Within HSE06, Al on Si's site next to S on Si's site in diamond cubic Si in Fd-3m (charge 0, spin 1/2, about Cs symmetry, nucleus: S with 2 Si at 2.30 Å and 1 Al at 2.43 Å, part of the defect, 2.76 Å from the atom with the most spin) (remark: the isotropic part lacks core polarization) is found to have a smallest-magnitude principal component of A(³³S) of 171 MHz, an intermediate-magnitude principal value of the ³³S hyperfine tensor of 172 MHz and a largest-magnitude principal value of the ³³S hyperfine tensor of 178 MHz.